Calculated properties

PdCuGa₂ [P4/mmm, tetragonal]; HSE; incompressibility 124 GPa